Computed values

MgRuPdIn (F$\bar{4}$3m, #216), -0.8% biaxial strain in the (111) plane
functional: PET-OMAD-S (machine-learned potential)
energy difference ΔE with respect to the unstrained lattice: 1.893 meV/atom
average in-plane stress (σ$_{xx}$ + σ$_{yy}$)/2 (tensile > 0): -2.397 GPa

MgZn$_2$N$_2$ (P$\bar{3}$m1, #164), +2% biaxial strain in the (0001) plane
functional: PBEsol+D3
energy difference ΔE with respect to the unstrained lattice: 8.109 meV/atom
average in-plane stress (σ$_{xx}$ + σ$_{yy}$)/2 (tensile > 0): 5.853 GPa

TiSnS4 (P3m1), -1% biaxial strain in the (0001) plane
functional: r²SCAN+D3(BJ)
energy difference ΔE with respect to the unstrained lattice: 2.364 meV/atom
average in-plane stress (σ$_{xx}$ + σ$_{yy}$)/2 (tensile > 0): -1.807 GPa

In3Al2N2P3 (R3m), +2.4% uniaxial strain along [1-100]
functional: r²SCAN+D4
energy difference ΔE with respect to the unstrained lattice: 3.912 meV/atom
stress along the uniaxial loading direction (positive for tension): 2.892 GPa

ordered Sc$_{0.2}$Al$_{0.8}$N (I$\bar{4}$m2, #119), -1.5% uniaxial strain along [100]
functional: PET-MAD-S 1.6+D3(BJ) (machine-learned potential)
energy difference ΔE with respect to the unstrained lattice: 2.395 meV/atom
stress along the uniaxial loading direction (positive for tension): -4.675 GPa

Ba$_2$InPO$_6$ (Fm$\bar{3}$m, #225), +2.25% biaxial strain in the (001) plane, other dimensions held
functional: GGA-PBEsol
energy difference ΔE with respect to the unstrained lattice: 13.30 meV/atom
average in-plane stress (σ$_{xx}$ + σ$_{yy}$)/2 (tensile > 0): 7.255 GPa

Rb$_2$CaCl$_2$I$_2$ (I4/mmm, #139), +2% biaxial strain in the (001) plane
functional: DFT-LDA
energy difference ΔE with respect to the unstrained lattice: 4.694 meV/atom
average in-plane stress (σ$_{xx}$ + σ$_{yy}$)/2 (tensile > 0): 1.083 GPa

hexagonal Ni$_3$Sn, +1.2% uniaxial strain along [1-100]
functional: MACE-MPA-0 (machine-learned potential)
energy difference ΔE with respect to the unstrained lattice: 0.989 meV/atom
stress along the uniaxial loading direction (positive for tension): 2.029 GPa